We ran ωB97X-D3(BJ) on gaseous MnI2⁻ (quintet, anion of: manganese diiodide) and found that its zero-point energy correction is 0.034 eV.

When H_N in Al7 B1 N8 (Cm) (ordered alloy, substitution at a 2a site surrounded by 1 boron and 3 aluminum atoms, on average 1.83 Å away) is calculated with DD-RSH-CAM (remark: a charge may not be stable; the carriers may be the host's own), the free-to-bound emission linewidth at 300 K (hole capture in charge state -1) is 0.64 eV.

We ran r2SCAN+rVV10 on a wurtzite-phase Al0.67Sc0.33N (0001) layer between two grounded N-terminated HfN (111) contacts (t = 8 cation layers, cation-ordered alloy (minority species in zigzag chains), HfN (B1) strained to lattice-match the film, abrupt monodomain model, P directed toward this interface) (remark: not checked against measurements; an electrode reconstructed) and found that its areal density of contacts between aluminum in the film and nitrogen in the electrode is 7.2 per nm², its minimum Al(film)–N(electrode) interatomic distance d_min is 1.91 Å, its ⟨d⟩ of Al(film)–N(electrode) contacts is 1.92 Å, its areal density of contacts between scandium in the film and nitrogen in the electrode is 3.6 per nm², its minimum Sc(film)–N(electrode) interatomic distance d_min is 2.13 Å and its ⟨d⟩ of Sc(film)–N(electrode) contacts is 2.13 Å.

When the reaction In-O + H2O → In-OH + H-O of one molecule with one In-O bond in amorphous InGaZnO4 (lowest found in a search over such bonds) is calculated with r2SCAN+rVV10 (remark: this method missed its lab check on reaction energies; a learned potential made the glass; the search is unsure in glasses with a metal; the attacked bond doesn't fully break), the overall reaction energy from the free gas molecule and guest-free glass to the product (negative if downhill) is -0.80 eV.

We ran HSE06 hybrid DFT on a Si vacancy near the interface of SiO2 on 4H-SiC(11-20) (distance to interface 2: 2.2 Å, within 4H-SiC, site coordination: 4 C) (remark: one site in one model; the defect moves or rebonds away from this site; this method missed its lab check) and found that its isotropic C-13 hyperfine coupling of the atom with the most spin at charge state -1 is 115.6 MHz.

When the gas-phase dissociative electron attachment e⁻ + VOCl → VO + Cl⁻ is calculated with B2GP-PLYP-D3(BJ)//ωB97X-D3(BJ) (remark: not checked against measurements), the thermochemical threshold at 0 K is 0.92 eV.

When the gas-phase dissociation GaCp → Ga + Cp is calculated with ωB97M-V//ωB97X-D3(BJ) (remark: not checked against measurements), the bond dissociation energy (BDE) at 0 K is 3.60 eV.

We ran HSE06 ΔSCF on r2SCAN+rVV10 geometries on an O atom (in C2H5O2; bonded to H and C) of reacted acetic acid (turned into C2H5O2 (with H from the slab, on Si)) on (111) face of silicon whose topmost atoms each carry a single hydrogen atom (surface coverage 0.87 nm⁻²) (remark: not checked against measurements; other products may be lower) and found that its change in oxygen 1s binding energy from that of oxygen bonded to hydrogen and carbon in AcOH vapor is -2.45 eV.

We ran B3LYP-D4/C-PCM with no outer waters on the aqueous [V(OH)3(H2O)3] complex (spin-1 octahedral complex) and found that its length of the O–H bond to the most positive H atom is 0.971 Å, its zero-point vibrational energy (ZPVE) is 293.8 kJ mol⁻¹ and its coordination number of vanadium is 6.

We ran optB88-vdW//rev-vdW-DF2 on the H-transfer step from adsorbed RuH(PF2)(PF3) to the Ru(0001) surface, RuH(PF2)(PF3)* → Ru(PF2)(PF3)* + H* (remark: this method puts whole depositions too far uphill) and found that its energy change of the surface reaction, each species adsorbed on its own is -0.15 eV.

When single Fe adatom on a free-standing pristine 1T-ZrS2 monolayer is calculated with r2SCAN+rVV10 (remark: not checked against measurements), the penetration barrier through the sheet from the landing site is 2.81 eV.

When an isolated Ir adatom at an Sn-alloyed A-type step edge on Ir(111) (Sn in alternate edge sites) is calculated with r2SCAN+rVV10 (remark: the adatom is metastable, as it's lower once it enters or rearranges the surface; the added element's arrangement is assumed), the relative energy of the lower-edge step site (terrace = 0) is -1.495 eV.

When V_Hf in HfSiO4 (hafnium(IV) silicate) (I4_1/amd) (charge +2, spin 1, about C2 symmetry, nucleus: Si with 4 O at 1.57 to 1.72 Å, 3.37 Å from the atom with the most spin, mean of 2 alike) is calculated with r2SCAN on HSE06 geometries (remark: the state is in doubt; the isotropic part lacks core polarization), the A_iso(²⁹Si) is 0.59 MHz and the axial component b of the ²⁹Si hyperfine tensor (A∥ = a + 2b) is -0.19 MHz.

We ran rev-vdW-DF2 on CO(ads) on RhAl(110), mixed Al–Rh termination (surface cell area 1.01 nm²) (remark: not checked against measurements) and found that its ΔE_ads per adsorbate (mean, 1.0 nm^-2, negative = exothermic) is -1.88 eV, its ΔE_ads per adsorbate (mean, 4.0 nm^-2, negative = exothermic) is -1.86 eV, its ΔE_ads per adsorbate (mean, 5.9 nm^-2, negative = exothermic) is -1.72 eV, its ΔE_ads per adsorbate (mean, 7.9 nm^-2, negative = exothermic) is -1.56 eV, its ΔE_ads per adsorbate (mean, 9.9 nm^-2, negative = exothermic) is -1.32 eV and its ΔE_ads per adsorbate (mean, 11.9 nm^-2, negative = exothermic) is -1.16 eV.

When the gas-phase reaction HfI4 + C6H5OH → Hf(OC6H5)I3 + HI (second reactant: a molecular model of a phenolic hydroxyl; surface modeled: an oxidised carbon mask, or a resist) is calculated with ωB97X-D3(BJ), the entropy of activation at 298 K and 1 bar (singlet pathway, from separated reactants) is -154.3 J/(mol K) and the zero-point energy of the singlet transition state relative to the separated reactants is -15.8 kJ mol⁻¹.

We ran LAK on La2 Sn1 Zn5 (Cmcm) (r²SCAN meta-GGA geometry, axes labelled b, c, a from longest to shortest) and found that its ρ₀λ product along a (constant mean free path approximation) is 18.5 ×10⁻¹⁶ Ω m², its ρ₀λ product along b (constant mean free path approximation) is 50.6 ×10⁻¹⁶ Ω m², its (ρ₀λ)_c, constant mean free path is 29.1 ×10⁻¹⁶ Ω m² and its resistivity times electron mean free path (same λ for all states, from the directional mean of the conductivity) is 27.7 ×10⁻¹⁶ Ω m².

We ran ωB97M-V//ωB97X-D3(BJ) on the PH2PH + H⁻ channel of DEA to gaseous P2H4 (parent molecule: diphosphane) (remark: not checked against measurements) and found that its thermochemical threshold at 0 K is 2.58 eV.

When the gas-phase dissociative electron attachment e⁻ + IrMe3 → IrMe2⁻ + CH3 is calculated with B2GP-PLYP-D3(BJ)//ωB97X-D3(BJ) (remark: not checked against measurements; a ground state's spin is unsure), the thermochemical threshold at 0 K is 1.57 eV.

When the V_O–Si_Al complex in α-aluminum(III) oxide (R-3c) (minimum-energy configuration at every charge state) is calculated with HSE06 hybrid DFT (remark: not checked against measurements), the formation energy relative to the unstrained crystal at -1.5% hydrostatic volume strain, charge -1, Fermi energy at the valence band edge is 171 meV, the formation energy relative to the unstrained crystal at +1.5% hydrostatic volume strain, charge -1, Fermi energy at the valence band edge is -184 meV, the strain-induced shift in formation energy under -2% in-plane biaxial strain on (001), q = -1, EF = E_VBM is 166 meV, the strain-induced shift in formation energy under +2% in-plane biaxial strain on (001), q = -1, EF = E_VBM is -546 meV, the ΔE_form (-1% strain, uniaxial stress ∥ [100], q = -1, EF at VBM, most stable orientation) is -83 meV and the ΔE_form (+1% strain, uniaxial stress ∥ [100], q = -1, EF at VBM, most stable orientation) is -224 meV.

When C migration by the interstitial mechanism in Ta (Im-3m) is calculated with r2SCAN+rVV10 + harmonic transition-state theory on rescaled r2SCAN geometries and vibrations (remark: the same calculation in r2SCAN missed its lab check on diffusivities), the base-10 logarithm of the diffusivity D (m²/s) at 100 °C is -27.5, the base-10 logarithm of the diffusivity D (m²/s) at 400 °C is -18.2, the base-10 logarithm of the diffusivity D (m²/s) at 800 °C is -13.8, the Arrhenius activation energy Ea of diffusion at 400 °C is 1.55 eV and the log10 of the diffusion pre-exponential factor D0 (m²/s) at 400 °C is -6.5.

When the reaction Si-H + H2O → Si-OH + H2 of one molecule with one Si-H bond in Si36N22C28H54 model of a-SiCN:H at 39 at% H (cleavage of one 1.5 Å bond chosen for a low-lying transition state, between an attacked Si bonded to 1 H, 1 N and 2 C and a leaving H bonded to 1 Si) is calculated with PBE0-D3(BJ) on r2SCAN+rVV10 geometries (remark: barely checked against measurements; the glass is a bond-switching model; probably about 0.2 eV too low, to judge by coupled cluster on molecules), the relative TS energy ΔETS (w.r.t. the gas-phase reactant and guest-free glass) is 1.29 eV and the activation energy relative to the molecule's lowest-energy state next to the bond is 1.74 eV.

When a C atom (in CH5AlN; bonded to 3 H and Al) of the adsorbed product of the step O-AlMe2* + NH3 → O-AlMe(NH2)* + CH4 (earlier: AlMe3 monomer binds at O-H and loses Me as CH4) on α-cristobalite SiO2(101) surface with 4.9 single silanol groups per nm² (surface coverage 0.61 nm⁻²) is calculated with r2SCAN ΔSCF on r2SCAN+rVV10 geometries (remark: its lab check passed, but had no case like this; the product may have lower forms), the C 1s BE (vs. E_vac of the adsorbate-free surface, one-point calibration to experiment) is 289.04 eV.

When an unsupported (110) film with a thickness of 0.61 nm, made of NiAl (nickel monoaluminide) (Pm-3m) (3-atomic-layer slab, ordered Cl adsorption on the top side at a coverage of 8.6 × 10¹⁴ atoms/cm², conduction along [001] at 300 K) is calculated with r2SCAN meta-GGA (remark: not checked against measurements; the adsorbed atoms are so close that they probably repel and overlap), the width-normalized ballistic conductance at ΔEF = -0.2 eV is 6.63 G₀/nm, the width-normalized ballistic conductance at ΔEF = -0.1 eV is 6.03 G₀/nm, the width-normalized ballistic conductance at ΔEF = +0.1 eV is 6.55 G₀/nm and the width-normalized ballistic conductance at ΔEF = +0.2 eV is 6.64 G₀/nm.

We ran r2SCAN+rVV10 on the 180° domain wall on (010) in polar orthorhombic (Pca21) Hf0.750Ce0.250O2 (with the tetragonal pattern kept and the polar layers in register, one random arrangement of 216 sites) and found that its lav(Hf), domain interior is 2.156 Å, its lav(Ce), domain interior is 2.311 Å, its average hafnium bond length at the domain wall is 2.166 Å and its average cerium bond length at the domain wall is 2.330 Å.

When the O-transfer step from adsorbed MoOI2 to the Mo(111) surface, MoOI2* → MoI2* + O* is calculated with r2SCAN+rVV10//rev-vdW-DF2 (remark: the same calculation in rev-vdW-DF2 missed its lab check; a bond is so stretched that an adsorbate may be little more than its pieces), the reaction barrier measured from the adsorbed reactant is 0.79 eV.

We ran rev-vdW-DF2 on Sc in place of one Si atom 4.5 Å below the Si-terminated CoSi2(111) surface (remark: this method missed its lab check on pure metals; the thin clean slab is slightly more stable with its upper planes slid) and found that its substitution energy E_sub (Sc on the Si site, elemental solid reference states) is 0.29 eV and its energy of the impurity at this site relative to the same kind of site 6.1 Å deep (negative means more stable here) is 0.01 eV.

We ran HSE06 hybrid DFT on Si_O in t-zirconium(IV) oxide (each chemical potential set to the energy per atom of the pure element) (remark: an unsure finite-size correction; not checked against measurements) and found that its energy of defect formation with the Fermi level at the gap centre is 0.05 eV, its equilibrium charge state for a mid-gap Fermi level is 6 e and its formation energy at the VBM for charge state +6 is -17.16 eV.

When a Ge dangling bond (backed by three O) near the interface of GeO2 on Ge(001) (3.7 Å into the amorphous GeO2 from interface 2, total charge +1, reaction: Ge-H + H on an anion → bare Ge + H2) is calculated with r2SCAN meta-GGA (remark: one path at one site in one model; the end is hardly a minimum; only H's modes are counted; not checked against measurements), the zero-point vibrational energy (ZPVE) correction to the forward barrier height, with H is -0.141 eV, the zero-point vibrational energy (ZPVE) correction to the forward barrier height, deuterium case is -0.099 eV, the zero-point contribution to the barrier of the back reaction with hydrogen is -0.020 eV, the zero-point shift of the backward barrier, ²H is -0.014 eV, the zero-point energy of the products minus that of the reactants, with hydrogen is -0.121 eV and the ZPE correction to ΔE_rxn with D in place of H is -0.086 eV.

We ran r2SCAN with HSE06 band edges on Fe_i in zinc blende aluminum monophosphide (F-43m) (remark: a lower state may be missing; such peaks were too low in GaN) and found that its luminescence band maximum for radiative capture of an electron by the defect with charge +2 is 1.47 eV.

We ran r2SCAN meta-GGA on an O atom (bonded to 2 In, 1 Ga and 1 Zn; 2.85 Å from the defect) at an O vacancy (charge 0; the missing O was bonded to 1 In, 2 Ga and 1 Zn; nearest metals Ga at 1.6 Å, In at 1.7 Å, Ga at 2.5 Å, Zn at 2.6 Å and In at 3.8 Å) in a-InGaZnO (In:Ga:Zn = 1:2:1) (remark: such values missed their lab check; a learned potential made the glass) and found that its ¹⁷O quadrupole coupling C_Q (eQV_zz/h) is -3.84 MHz and its quadrupolar asymmetry parameter ηQ is 0.54.

When P on Te's site at the intrinsic stacking fault on (111) in CdTe (F-43m) (charge -1) is calculated with r2SCAN meta-GGA, the phosphorus Bader net charge at the nearest site to the fault plane is -0.84 e, the d_min(P–X) at the site nearest the fault plane, X = any neighboring atom is 2.51 Å, the Bader charge of P far from the fault is -0.83 e and the shortest bond length of P in the bulk-like region away from the fault is 2.508 Å.

We ran rev-vdW-DF2 on the H-transfer step from adsorbed (CH3)3CNH to the W(110) surface, (CH3)3CNH* → (CH3)3CN* + H* (remark: not checked against measurements) and found that its energy change of the surface reaction, each species adsorbed on its own is -1.23 eV.